With DFT (PBE), we obtain for ordered Mg0.5Zn0.5O (No. 115) ((100) biaxial strain, ε = +2.4%) a wavenumber of the lowest-lying optical phonon at the Brillouin zone centre (negative if imaginary) of 174.8 cm^-1.
Calculations on RhCoPt2 (No. 123) with DFT (PBE) yield a volume of 14.2 A^3/atom.
With DFT (PBEsol), we obtain for Cs2RbInF6 (No. 225) (uniaxial [111] strain of -1.5%) a volume of 20.9 A^3/atom.
Calculations on Ba2HfPbO6 (P4/mmm) (-1.2% uniaxial strain along [001]) with r²SCAN+SOC yield a ΔE vs. the undeformed cell of 1.717 meV atom⁻¹ and an applied uniaxial stress (σ > 0 for tension) of -3.070 GPa.